{"compound": "LiBa2AgBi2", "space_group": "P-6m2", "method": "PBEsol", "remark": "without LO-TO splitting", "highest phonon wavenumber at q = 0 (without LO–TO splitting) [1/cm]": 326}
{"compound": "rhombohedral MgRh₃Sr₂", "space_group": "R3̄m", "method": "PBEsol", "highest zone-center phonon frequency of the computed cell [1/cm]": 305.9}
{"compound": "tetragonal CaPt₂TiY", "space_group": "I4̄m2", "method": "PET-OMAD-S (machine-learned potential)", "B_0 [GPa]": 94}
{"compound": "orthorhombic CSi₁₁", "space_group": "Pmm2", "method": "r2SCAN", "volume [Å³/atom]": 18.2}
{"compound": "monoclinic Cu₂Ni₃Pt", "space_group": "C2/m", "method": "EAM (force field)", "transverse sound velocity v_t of the polycrystalline aggregate [km s⁻¹]": 2.436, "Debye temperature from elastic wave velocities [K]": 361.3}
{"compound": "hexagonal GaNi₂Zn", "space_group": "P6₃/mmc", "method": "PBEsol", "remark": "without LO-TO splitting", "highest phonon wavenumber at q = 0 (without LO–TO splitting) [1/cm]": 276}
{"compound": "Cs2RbCdF6", "space_group": "C2/m", "method": "HISS", "calculated band gap [eV]": 0.00}
{"compound": "monoclinic AgCuGa₂O₄", "space_group": "P2/m", "method": "LDA", "volume [Å³/atom]": 11.2}
{"compound": "trigonal Al₂AsSb", "space_group": "P3m1", "method": "r2SCAN", "ΔE_f [eV/atom]": -0.39}
{"compound": "RuB", "space_group": "P-6m2", "method": "PBEsol", "volume [Å³/atom]": 9.9}
{"compound": "tetragonal AgCdSc₂", "space_group": "P4/mmm", "method": "MS2", "ΔE_f [eV/atom]": -0.33}
{"compound": "Au2AsPO8", "space_group": "C2", "system": "+3.6% uniaxial strain along [010]", "method": "PET-OMat-S (machine-learned potential)", "remark": "doubtful: it relaxed to a cell whose proportions differ from the given one's by over 8%", "volume [Å³/atom]": 16.2}